Computed values

With r²SCAN+U, we obtain for Fr₂CoF₆ in Fm-3m a zz component of the Fr electric-field-gradient tensor in its principal axis system of 1.48 ×10²¹ V/m², an EFG asymmetry parameter η at the Fr site of 0.00, a zz component of the Co electric-field-gradient tensor in its principal axis system of 14.4 ×10²¹ V/m², an EFG asymmetry parameter η at the Co site of 0.00, a Co quadrupolar coupling constant CQ (absolute value) of 147 MHz and a highest nuclear quadrupole resonance frequency of cobalt of 31.4 MHz.

With r2SCAN, we obtain for Nd₂Zn₅Pb in Cmcm a zz component of the Pb electric-field-gradient tensor in its principal axis system of -15.2 ×10²¹ V/m² and an EFG asymmetry parameter η at the Pb site of 0.42.

Calculations on Ba2LaCrO6 in C2/m with r²SCAN+U yield a zz component of the Ba electric-field-gradient tensor in its principal axis system of -3.38 ×10²¹ V/m², an EFG asymmetry parameter η at the Ba site of 0.97, a Ba quadrupolar coupling constant CQ (absolute value) of 19.3 MHz, a highest nuclear quadrupole resonance frequency of barium of 11.1 MHz, a zz component of the La electric-field-gradient tensor in its principal axis system of 4.40 ×10²¹ V/m² and an EFG asymmetry parameter η at the La site of 0.58.

Calculations on Sr2YAsO6 in R-3 with r2SCAN yield a zz component of the Sr electric-field-gradient tensor in its principal axis system of 2.10 ×10²¹ V/m², an EFG asymmetry parameter η at the Sr site of 0.00, a Sr quadrupolar coupling constant CQ (absolute value) of 15.5 MHz, a highest nuclear quadrupole resonance frequency of strontium of 2.59 MHz, a zz component of the Y electric-field-gradient tensor in its principal axis system of 1.41 ×10²¹ V/m² and an EFG asymmetry parameter η at the Y site of 0.00.

With r2SCAN, we obtain for Ba₇GeN₆ in Pbcn a zz component of the Ge electric-field-gradient tensor in its principal axis system of -0.84 ×10²¹ V/m², an EFG asymmetry parameter η at the Ge site of 0.89, a Ge quadrupolar coupling constant CQ (absolute value) of 3.99 MHz and a highest nuclear quadrupole resonance frequency of germanium of 0.620 MHz.

With r2SCAN, we obtain for SrFeNiP₂ in I-4m2 a zz component of the Ni electric-field-gradient tensor in its principal axis system of -0.29 ×10²¹ V/m², an EFG asymmetry parameter η at the Ni site of 0.03, a Ni quadrupolar coupling constant CQ (absolute value) of 1.12 MHz, a highest nuclear quadrupole resonance frequency of nickel of 0.560 MHz, a zz component of the P electric-field-gradient tensor in its principal axis system of -1.43 ×10²¹ V/m² and an EFG asymmetry parameter η at the P site of 0.40.

With r2SCAN, we obtain for SrLa₂MgCo in P4/mmm a zz component of the Sr electric-field-gradient tensor in its principal axis system of 0.47 ×10²¹ V/m², an EFG asymmetry parameter η at the Sr site of 0.00, a Sr quadrupolar coupling constant CQ (absolute value) of 3.49 MHz, a highest nuclear quadrupole resonance frequency of strontium of 0.582 MHz, a zz component of the La electric-field-gradient tensor in its principal axis system of -3.43 ×10²¹ V/m² and an EFG asymmetry parameter η at the La site of 0.22.

With r2SCAN, we obtain for MgCo₂Sn₄ in R-3m a zz component of the Mg electric-field-gradient tensor in its principal axis system of -2.63 ×10²¹ V/m², an EFG asymmetry parameter η at the Mg site of 0.00, a Mg quadrupolar coupling constant CQ (absolute value) of 12.7 MHz, a highest nuclear quadrupole resonance frequency of magnesium of 3.80 MHz, a zz component of the Co electric-field-gradient tensor in its principal axis system of 1.75 ×10²¹ V/m² and an EFG asymmetry parameter η at the Co site of 0.00.

Calculations on FrRb₂As in Cmcm with r²SCAN+rVV10 yield a zz component of the Fr electric-field-gradient tensor in its principal axis system of 32.4 ×10²¹ V/m², an EFG asymmetry parameter η at the Fr site of 0.50, a zz component of the Rb electric-field-gradient tensor in its principal axis system of 7.92 ×10²¹ V/m², an EFG asymmetry parameter η at the Rb site of 0.08, a Rb quadrupolar coupling constant CQ (absolute value) of 25.6 MHz and a highest nuclear quadrupole resonance frequency of rubidium of 12.8 MHz.

With r2SCAN, we obtain for YNiZn in Pnma a zz component of the Zn electric-field-gradient tensor in its principal axis system of -3.23 ×10²¹ V/m², an EFG asymmetry parameter η at the Zn site of 0.07, a Zn quadrupolar coupling constant CQ (absolute value) of 9.53 MHz and a highest nuclear quadrupole resonance frequency of zinc of 2.86 MHz.

With r²SCAN+rVV10, we obtain for C₁₃H₁₃ClCuN₂O₂ in P-1 a zz component of the Cu electric-field-gradient tensor in its principal axis system of -3.95 ×10²¹ V/m², an EFG asymmetry parameter η at the Cu site of 0.92, a Cu quadrupolar coupling constant CQ (absolute value) of 21.0 MHz, a highest nuclear quadrupole resonance frequency of copper of 11.9 MHz, a zz component of the Cl electric-field-gradient tensor in its principal axis system of 12.5 ×10²¹ V/m² and an EFG asymmetry parameter η at the Cl site of 0.26.

Calculations on Sc₃Zn₃Al in Imm2 with r2SCAN yield a zz component of the Al electric-field-gradient tensor in its principal axis system of 2.41 ×10²¹ V/m², an EFG asymmetry parameter η at the Al site of 0.20, an Al quadrupolar coupling constant CQ (absolute value) of 8.54 MHz and a highest nuclear quadrupole resonance frequency of aluminum of 2.54 MHz.